{"formula": "InGaZnO4 (amorphous, quench rate = 270 K/ps)", "case": "O atom (bonded to 2 In and 2 Zn at 1.98 to 2.13 Å), quenched sample no. 4, free of defects", "xc": "r2SCAN", "remark": "such values missed their lab check; a learned potential made the glass", "¹⁷O quadrupole coupling constant (C_Q) [MHz]": -1.21, "electric field gradient asymmetry parameter": 0.74}
{"formula": "aqueous-phase scission of the germanium–silicon bond in GeH(GeH3)(SiH3)-SiH3 (a molecular model for SiGe) by the HF2⁻ ion", "case": "direct reaction in 1 M etchant without forming an adduct, 3 extra explicit solvent waters", "xc": "ωB97M-V/SMD//B3LYP-D4", "remark": "this method missed its lab check", "electronic energy of the reactant complex relative to the isolated reactants [kJ mol⁻¹]": -24.3, "electronic energy of the transition state relative to the separated reactants (Si-F forms, Ge-F forms, Ge-Si breaks and H transfer) [kJ/mol]": 125.9, "electronic energy of the product complex relative to the isolated reactants [kJ mol⁻¹]": -24.7}
{"formula": "C-doped (11-21)[1-100] symmetric tilt grain boundary in hcp Ru", "case": "interstitial solute, N/A = 1.19 nm⁻²", "xc": "r2SCAN + Landauer transport", "remark": "this method missed its lab check on pure metals' clean boundaries", "impurity-induced excess boundary resistance (resistance × area) [fΩ m²]": 0.075, "area-normalized resistance [fΩ m²]": 0.471, "mean electron reflectivity [%]": 42.5, "Landauer conductance divided by cross-sectional area [×10¹⁵ S/m²]": 0.9014}
{"formula": "an isolated pair of neutral Ga and Se atoms", "case": "lowest electronic state found", "xc": "scalar-relativistic r2SCAN", "highest occupied molecular orbital (HOMO) energy at r = 1.2 Å [eV]": -4.30, "highest occupied molecular orbital (HOMO) energy at r = 1.3 Å [eV]": -4.76, "highest occupied molecular orbital (HOMO) energy at r = 1.4 Å [eV]": -5.16, "highest occupied molecular orbital (HOMO) energy at r = 1.5 Å [eV]": -5.51, "highest occupied molecular orbital (HOMO) energy at r = 1.6 Å [eV]": -5.80, "highest occupied molecular orbital (HOMO) energy at r = 1.8 Å [eV]": -6.25}